{"formula": "Zr6SnBi2", "sg": "P-62m", "case": "(10-10) surface, 13.3 Å film", "xc": "AM05", "density of states within about 0.2 eV of the Fermi energy [states/eV per atom]": 0.940}